DFT results

InGaAl4N6 [Cm]
functional: PET-MAD-S 1.6 (machine-learned potential)
volume: 11.4 Å³ per atom

rock-salt HfC [No. 225]
functional: MACE-MPA-0 (machine-learned potential)
volume: 12.6 Å³ per atom

Ge2SSe [No. 31]
functional: LDA
remark: doubtful: it relaxed to a cell whose proportions differ from the given one's by over 8%; without LO-TO splitting
highest zone-center phonon: 283 cm⁻¹

LiNaS2 [No. 156]
functional: SevenNet-l3i5 (machine-learned potential)
lowest optical phonon at the zone centre (negative if imaginary): -48.57 cm⁻¹

WMoSe4 [P-3m1], +4.5% biaxial strain in the (0001) plane
functional: GFN1-xTB (tight binding)
energy relative to the unstrained cell: 40.13 meV/atom
mean in-plane stress, positive in tension: 6.890 GPa

Al3NiTi2 [No. 25]
functional: PBEsol
density: 4.480 g/cm³
mean distance to the nearest neighbour: 2.680 Å
lattice constant a: 3.798 Å
lattice constant b: 3.880 Å
lattice constant c: 11.84 Å
mean distance from the Ni site to its 12 nearest neighbours: 2.713 Å

CuCr2O4 [Fd-3m], -0.75% biaxial strain in the (111) plane
functional: PBE
lattice constant a: 8.350 Å
density: 5.284 g/cm³
mean distance to the nearest neighbour: 1.982 Å
shortest distance from Cu to its first shell of neighbours: 2.006 Å
longest distance from Cu to its first shell of neighbours: 2.008 Å
strain normal to the (111) plane: 0.727 %
observed: unstrained CuCr2O4 (spinel, Fd-3m): a = 8.35 Å; unstrained CuCr2O4 (tetragonal spinel, I41/amd): density 5.4 g/cm³

HgPb4S5 [No. 119]
functional: TPSS
remark: doubtful
hole mass (harmonic mean over directions): 0.771 m_e